DFT results

Q: What does DFT-PBEsol give for tetragonal CsRbGe2I6 (P4/mmm)?
A: The formation enthalpy is -1.00 eV atom⁻¹.

Q: What does PBE+U give for monoclinic GdIr4As6 (C2/c)?
A: The formation enthalpy is -0.39 eV atom⁻¹.

Task: estimate the SevenNet-l3i5 (machine-learned potential) result for a sheet of CdI2.
Answer: formation enthalpy -0.71 eV atom⁻¹

Q: What does PET-OMat-S (machine-learned potential) give for Cd2Hg2SSeTe2 (Pmm2)?
A: The formation enthalpy is -0.33 eV atom⁻¹.

Q: What does MACE-MPA-0 (machine-learned potential) give for orthorhombic ordered Ta0.25Nb0.75P (Pmm2)?
A: The formation enthalpy is -0.95 eV atom⁻¹.

Task: estimate the SevenNet-l3i5 (machine-learned potential) result for hexagonal ordered W0.5Mo0.5Te2 (P-6m2) (remark: doubtful: it includes the strain energy of another functional's geometry).
Answer: formation enthalpy -0.20 eV atom⁻¹

Q: What does PET-OMAD-S (machine-learned potential) give for tetragonal Tl2In2IClBr2 (P4mm)?
A: The formation enthalpy is -0.74 eV atom⁻¹.

Q: What does DFT-PBEsol give for hexagonal ZnTe (P6422)?
A: The formation enthalpy is -0.27 eV atom⁻¹.
Measurements on ZnTe (zincblende (B3), F-43m) find a formation enthalpy of -120 kJ/mol (298 K).

Q: What does LAK give for cubic Ni3Al (Fm-3m) (remark: doubtful: it includes the strain energy of another functional's geometry)?
A: The formation enthalpy is -0.28 eV atom⁻¹.
Measurements on Ni3Al (Pm-3m) find a formation enthalpy of -153 kJ/mol (298 K, Knudsen effusion mass spectrometry).

Task: estimate the RPBE result for tetragonal YPdGaO4 (I4mm) (remark: doubtful: it includes the strain energy of another functional's geometry).
Answer: formation enthalpy -1.71 eV atom⁻¹

Task: estimate the DFT-PBE result for orthorhombic Ga3N2P (Imm2).
Answer: formation enthalpy -0.29 eV atom⁻¹

Task: estimate the DFT-PBE result for rhombohedral EuZnSe2 (R-3m).
Answer: formation enthalpy -1.13 eV atom⁻¹